Compound, Symmetry, System, Theory, Remark, Result
intermetallic Al3Ir, "P63/mmc, #194", "freestanding 0.77 nm (0001) film, 6 atomic layers, both faces Al-terminated and cut 1.32 Å above the next Al/Ir layer, 300 K, current along [1-100]", r²SCAN, "not checked against measurements; magnetic here, unlike the bulk, perhaps spuriously; another spin state competes", ballistic conductance per width (Fermi level shifted by -0.2 eV) 5.57 G₀/nm; ballistic conductance per width (Fermi level shifted by -0.1 eV) 5.86 G₀/nm; ballistic conductance per width (Fermi level shifted by +0.1 eV) 5.22 G₀/nm; ballistic conductance per width (Fermi level shifted by +0.2 eV) 4.82 G₀/nm
gaseous ZnMe(SH), -, name: methyl(sulfanyl)zinc, G0W0@ωB97X-D3(BJ)//ωB97X-D3(BJ), -, "binding energy of occupied level 1 (counted from the highest, with levels of like energy grouped) 9.6 eV"
monoclinic HfO2, -, "interstitial Ir atom, charge 0, spin 1/2, about C1 symmetry, nucleus: Hf with 7 O at 2.09 to 2.27 Å and 1 Ir at 2.55 Å, 2.55 Å from the atom with the most spin", HSE06, hardly checked against measurements for such a metal; this charge is never the stable one; the isotropic part lacks core polarization, principal ¹⁷⁷Hf hyperfine value (smallest in size) 20.3 MHz; principal ¹⁷⁷Hf hyperfine value (middle in size) 21.9 MHz; principal ¹⁷⁷Hf hyperfine value (largest in size) 36.0 MHz
amorphous ternary oxide containing indium and gallium in a mole ratio of 2 to 1, -, "O atom (bonded to 2 In and 1 Ga at 1.77 to 2.11 Å), defect-free, quenched sample 4", r²SCAN, "such values missed their lab check; a learned potential made the glass; the sign means little, as η is near 1", quadrupole coupling C_Q of ¹⁷O 5.03 MHz; field-gradient asymmetry η 0.90
GaN(0001) after 1.9 HCl per nm² adsorb on a surface having three Ga–NH2 and one Ga–NH3 per four top-layer Ga atoms, -, "removal of one surface atom as NH3(g), 1.05 nm² cell", RPBE//r2SCAN+rVV10, "not checked against measurements; a rebuilt layer, which a real surface needn't reach; an upper bound; the polar slab has an unscreened field", "removal energy (at the easiest site found, with any ligands taken from the surface) 0.14 eV"
hexagonal BN, -, "C substitutional on B next to an Al substitutional on B, at the measured lattice, charge 0, spin 1/2, about C1 symmetry, nucleus: B with 3 N at 1.45 Å, 2.48 Å from the atom with the most spin", r2SCAN on HSE06 geometries, -, quadrupole coupling eQVzz/h of ¹¹B 3.49 MHz; net spin on the atom (in its Voronoi cell) 0.030 electrons
a free-standing (001) film of 6 cation layers cut from antipolar orthorhombic (Pbca) ZrO2, -, "indexed on a 10.1 × 5.3 × 5.1 Å cell, with 2 × (O replaced by 2 F) on each face per 53 Å² cell", r2SCAN+rVV10, not checked against measurements, "surface energy (mean of both faces, relative to the crystal and free HF and H2O at 0 K) 0.12 J/m2; energy relative to the bulk monoclinic (P21/c) phase and free HF and H2O at 0 K 53.4 meV per cation; energy of the crystal that it was cut from relative to the bulk monoclinic (P21/c) phase 21.0 meV per cation; magnitude of the difference between its faces' vacuum levels 0.00 eV"
Pb2ZrTiO6, R3m, Bi on Ti's site, HSE06, -, "distance from the Bi atom to its nearest neighbour, O (charge +1) 2.03 Å; displacement of the Bi atom from the lattice site (charge +1) 0.12 Å; distance from the Bi atom to its nearest neighbour, O (charge -1) 2.24 Å; displacement of the Bi atom from the lattice site (charge -1) 0.02 Å"
reaction Al(Me-amd)(CH3)* → Al(CH3)* + Me-amd* on Al/Cu-terminated θ-CuAl2(101), -, "Me-amd: N,N'-dimethylacetamidinate", rev-vdW-DF2, this method puts whole depositions too far uphill, reaction energy (each species adsorbed separately) 0.28 eV
ordered Hf0.5Zr0.5O2, "Pc, #7", "interstitial H atom next to a Sc substitutional on Hf, polar orthorhombic phase, Hf and Zr in alternate (001) planes, charge -1, spin 1/2, about C1 symmetry", HSE06, this charge is never the stable one, net spin on all the H atoms 0.19 electrons; net spin on all the Hf atoms 0.09 electrons; net spin on all the O atoms 0.26 electrons; net spin on all the Sc atoms 0.00 electrons; net spin on all the Zr atoms 0.45 electrons
amorphous SiBCN with 8% H and one added Ir atom, -, "charge +1, Fermi level at mid-gap, mean over cells' lowest sites", DD-PBE0 on r2SCAN geometries, not checked against measurements; the glass is a bond-switching model; the guest binds to a flaw of the glass in some cells; an electronic state is unsure; the glass settled further in some cells, solution energy (against a free Ir atom) -6.49 eV
one additional F atom incorporated in an amorphous WN matrix, -, "in one cell, at the most stable site, with nearby atoms W 2.22, W 2.25, W 2.26, N 2.48 Å away, without zero-point energy", RPBE on rescaled r2SCAN geometries, "not checked against measurements; a cell of the glass isn't fully settled; a most stable site has a host atom moved to another place, and a lower one may have been missed; a learned potential made the glass", "solution energy at the most stable site (per atom, from F2 gas) -2.16 eV"
rhombohedral perovskite LaAlO3, -, "interstitial H atom next to an interstitial H atom, charge 0, Ci symmetry, local vibrational mode: the highest of 5, mainly a stretch of H-H", r²SCAN, -, share of the mode's kinetic energy (on one of the defect's two H) 0.50; share of the mode's kinetic energy (on the other of the defect's two H) 0.50; angle of the motion from the c axis (for the other of the defect's two H) 55 degrees
reaction Mo(C6H6)2* + O* → Mo(cyclo[CCHCHCHCHCH])(C6H6)* + OH* on Mo(111), -, -, harmonic transition-state theory on RPBE//rev-vdW-DF2, -, "log10 of the forward rate constant in s⁻¹ (200 °C, per site at unit coverages) 4.8; log10 of the forward rate constant in s⁻¹ (300 °C, per site at unit coverages) 6.2; log10 of the forward rate constant in s⁻¹ (400 °C, per site at unit coverages) 7.2"
clean Ir(111) surface, -, "band of the symmetric C-H stretch of CH3 bonded to Pt (3 modes per cell) at the reacting site after the step Pt(MeCp)Me3 → C9H15Pt* + H* (Pt(MeCp)Me3 dissociates at a C-H bond of the ring's methyl), 1.0 nm² cell", PBEsol, such values missed their lab check in r2SCAN+rVV10; the product may have lower forms, harmonic wavenumber (intensity-weighted mean) 2943 cm-1
"surface reaction CH3C(CH3)CH3_ads → CH3C(CH2)CH3_ads + H_ads on HfN(100), Hf/N termination", -, -, r2SCAN+rVV10//rev-vdW-DF2, not checked against measurements, reaction energy (each species adsorbed separately) 0.04 eV
gaseous InEt2, -, name: diethylindium, binary-encounter-Bethe (BEB) theory on G0W0 levels//ωB97X-D3(BJ), this method missed its lab check, peak total electron-impact ionization cross section 17.7 Å²
rutile SnO2, "P42/mnm, #136", "interstitial Ar atom, in the lowest form on its migration path", r²SCAN, not checked against measurements, relaxation volume (charge 0) 13.4 Å³
amorphous phase of CaMgSi2O6, -, "reaction Ca-O + NH3 → Ca-NH2 + H-O of one molecule with one Ca-O bond, at one 2.38 Å bond picked for a low transition state, with the attacked Ca bonded to 5 O, and the leaving O to 1 Si and 3 Ca at angles of 112°, 118° and 136° to the bond", transition-state theory on r2SCAN+rVV10, not checked against measurements; a learned potential made the glass; other bonds change too; may be several orders of magnitude too high; the search is unsure in glasses with a metal; no tunnelling or back reaction, "log10 of the rate constant in s⁻¹ (once the molecule is beside the bond, 25 °C) 0.0; log10 of the rate per bond in s⁻¹ (in equilibrium with the gas at 1 bar, 25 °C) -9.5"
"aqueous reaction In(OH)2(H2O)-OSi(OH)3 + F⁻ (In–O cleavage, In silicate cluster model)", -, "3 further explicit waters, etchant at 1 mol/L, a path on which the metal first binds the new group", ωB97M-V/C-PCM//B3LYP-D4, "this method missed its lab check; includes the metal's uptake of water; the metal may hold too few waters; forms with a further bridge, which can be much lower, were left out", Gibbs energy of the product complex relative to the separated reactants (25 °C) -42.3 kJ/mol
Ru, "Fm-3m, #225", "in shear on (111) along [1-10], other stresses relaxed", r²SCAN, not checked against measurements; in r2SCAN an instability sets in before the peak, engineering shear strain at the peak stress 21 %
F on O's site in amorphous In-Ga oxide (In:Ga = 1:2), -, "at an O site originally bonded to Ga at 1.83 Å, In at 2.06 Å, In at 2.15 Å", r²SCAN, a learned potential made the glass; not checked against measurements; one site in one model; one of its charges may have a lower form; it settled at another place or with other bonds; includes a lasting rearrangement of the glass, transition level below conduction band (+1/-1) -0.53 eV
organosilicate glass (SiCOH) with CH2 as a quarter of its bridges (modelled as Si32C16O48H32), -, "reaction Si-C + CH3OH → Si-OCH3 + H-C of one molecule with one Si-C bond, at one 1.86 Å bond picked for a low transition state, with the attacked Si bonded to 3 O and 1 C, and the leaving C to 2 H and 2 Si at angles of 110°, 110° and 112° to the bond", r2SCAN on r2SCAN+rVV10 geometries, "barely checked against measurements; the glass is a bond-switching model; probably about 0.2 eV too low, to judge by coupled cluster on molecules", transition-state energy (relative to the free gas and the empty glass) 1.57 eV; activation barrier (from the molecule's lowest state beside the bond) 1.76 eV
clean Ta(110) surface, -, "Si atom (bonded to 3 C and Cl) of intact adsorbed SiMe3Cl, coverage 0.81 per nm²", r2SCAN ΔSCF on r2SCAN+rVV10 geometries, "its lab check passed, but had no case like this; at best metastable, as a reacted form is lower; a charge-transfer final state, so the main line may lie higher", "core-level Si 2p3/2 binding energy (from the Fermi level, calibrated to one measured line) 101.28 eV"
zincblende GaAs, -, "As vacancy defect next to a C substitutional on As, charge +1, spin 1/2, about Cs symmetry, nucleus: Ga with 3 As at 2.41 Å, 4.27 Å from the atom with the most spin, mean of 2 alike", DD-PBE0 on HSE06 geometries, this charge is never the stable one, net spin on the atom (in its Voronoi cell) 0.125 electrons
"hydroxylated α-Al2O3(0001), with 5.1 terminal OH and 5.1 bridging OH per nm²", -, "reaction O-H* + GaMe3 → O-GaMe2* + CH4 (first ligand exchange), 1.37 nm² cell", rev-vdW-DF2//r2SCAN+rVV10, r2SCAN+rVV10 missed its lab check on barriers, activation barrier (from the adsorbed state) 0.66 eV; transition-state energy (relative to the separated reactants) -0.09 eV; reverse barrier (from the adsorbed products) 1.75 eV
reaction Ru(CH3NC(CH3)NCH2)(Me-amd)* → Ru(Me-amd)* + CH3NC(CH3)NCH2* on Al/Ru-terminated RuAl(110), -, "Me-amd: N,N'-dimethylacetamidinate", r2SCAN+rVV10//rev-vdW-DF2, "the same calculation in rev-vdW-DF2 missed its lab check; the barrier may be too low, as DFT didn't follow the whole path; the barrier may be far too high, as the path may not begin at the reactant's lowest pose; the slab's lower magnetic state isn't used", activation barrier from the adsorbed reactant 1.77 eV
solution-phase reaction SiF(OH)2(CH3) + H3PO4 → CH4 + SiF(OH)2(OP(O)(OH)2) with water as the solvent, -, "undissociated molecules at 1 mol/L in pure water, no explicit solvent", r2SCAN-D4/SMD//B3LYP-D4, checked against only a few measurements, Gibbs energy of reaction at 25 °C -84.6 kJ/mol
2H-AlN, -, "N vacancy defect next to a Ge substitutional on Al, net spin 0 μB at charge 0 and 1 μB at charge -1, in a metastable form at charge 0", HISS, one charge is never the lowest (negative U); this method missed its lab check, transition level above valence band (0/-1) 5.32 eV; transition level below conduction band (0/-1) 1.30 eV
gas-phase oxygen atom transfer (OAT) reaction of IrCl(CO)3 with N2O forming IrOCl(CO)3 and N2, -, -, ωB97X-D3(BJ), -, Hirshfeld charge on the Ir in the first reactant 0.00 e; N-O distance (reacting bond in the second reactant) 1.18 Å; N-O Mayer bond order (reacting bond in the second reactant) 1.74; Hirshfeld charge on the N at the reaction site in the second reactant 0.22 e
α-cristobalite SiO2(101) with 4.9 single silanols per nm², -, "reaction O-Cr(acac)2* + H2O → O-Cr(OH)(acac)* + Hacac (co-reactant's ligand exchange; following O-H* + Cr(acac)3 → O-Cr(acac)2* + Hacac; the grafted Cr is bonded to one O and one OH of the surface), 1.63 nm² cell", rev-vdW-DF2//r2SCAN+rVV10, "r2SCAN+rVV10 missed its lab check on barriers; a lower path may exist; the path ends above the lowest product, and the step's own rise may be far lower; the saddle may be that of another motion", "overall barrier (largest rise from any state to a later one, desorption included) 2.61 eV"
CF2O* → CFO* + F* on Pt(111), -, -, r2SCAN+rVV10//rev-vdW-DF2, not checked against measurements, reaction energy (each species adsorbed separately) -0.17 eV